EuIrSn₂(001) surface (Cmcm), film thickness 15.0 Å
functional: DFT-PBEsol
magnetic moment: 1.71 μB/atom

Fe₃Pt₂Pd(001) surface (P2/m), film thickness 6.5 Å
functional: DFT-r2SCAN
magnetic moment: 1.76 μB/atom

CaCo₂As₂(100) surface (P4/nmm), film thickness 4.0 Å
functional: DFT-PBEsol
magnetic moment: 0.21 μB/atom

Ba₂NiN₂(001) surface (I4/mmm), film thickness 12.6 Å
functional: DFT-HSE06
magnetic moment: 0.40 μB/atom

Y₄Co₂Ni₆SiGe₇ (I-42m)
functional: DFT-r2SCAN
magnetic moment: 0.12 μB/atom

HfZr3VN5 (I4mm), (110) surface, 9.0 Å film
functional: HSE12s
remark: not the ground state
magnetic moment: 0.25 μB/atom

Co₅Cu(11-20) surface (P-6m2), film thickness 3.7 Å
functional: DFT-HSE06
remark: doubtful: the run may have ended in a false, metastable or unconverged electronic or spin state
magnetic moment: 1.68 μB/atom

BaMn₂Ge₂(100) surface (I4/mmm), film thickness 6.0 Å
functional: HSEsol
magnetic moment: 1.24 μB/atom

Cu₂NiGeS₄ (Fmm2)
functional: DFT-PBEsol
remark: doubtful
magnetic moment: 0.05 μB/atom

Co₅Pd(110) surface (P4/mmm), film thickness 7.2 Å
functional: MS-B86bl
magnetic moment: 1.59 μB/atom

Pt₄NiCu₅(110) surface (C2/m), film thickness 10.9 Å
functional: DFT-HSE06
magnetic moment: 0.18 μB/atom

MnPd3Al4 (P4/mmm), (110) surface, 10.5 Å film
functional: DFT-PBEsol
magnetic moment: 0.32 μB/atom